Simulation summary

Compound & Case & Method & Remark & ¹⁷O quadrupole coupling constant (C_Q) [MHz] \\
\hline
InGaZnO$_4$ (amorphous, low density, 4.75 g/cm³) & O atom (bonded to 1 In and 2 Ga; 3.45 Å from the defect) at an O vacancy (charge +2; the missing O was bonded to 1 In, 1 Ga and 1 Zn; nearest metals In at 2.4 Å, Zn at 2.5 Å, Ga at 3.0 Å, Ga at 3.4 Å and Zn at 3.8 Å) & HSE06 on r²SCAN geometries & such values missed their lab check; a learned potential made the glass; includes a lasting rearrangement of the glass & 5.29 \\